Calculated properties

Within r2SCAN, cubic AsLa$_3$Te$_3$ (P2$_1$3) is found to have a formation energy per atom of -1.84 eV/atom.
La2ScAlO6 (P21/c) was studied in r2SCAN, where its bulk modulus equals 178 GPa.
Within r2SCAN, the (0001) facet of hexagonal Sc$_2$Si$_3$Zr$_3$ (P6$_3$/mcm) is found to have an electron work function of 3.04 eV.
orthorhombic GaHg$_2$LiS$_4$ (Pmn2$_1$) was studied in DD-r²SCANH with spin-orbit coupling, where its calculated band gap E$_g$ equals 2.39 eV.